HSE06 gives cubic ruthenium diselenide a calculated minimum direct band gap of 1.38 eV.